According to r2SCAN+rVV10, a surface Al atom (bonded to 3 N, and to F of the adsorbate; 0.8 Å below the adsorbate-free surface's top heavy atom; one of 3 alike) beside reacted F2 (split into 2 × F (on Al)) on clean (101̄0) surface of AlN (θ = 1.08 nm⁻²) (remark: other products may be lower) has a min. Al-N bond distance of 1.78 angstrom, a longest Al–N bond of 1.89 angstrom and a d(Al–F_ads) of 1.80 angstrom.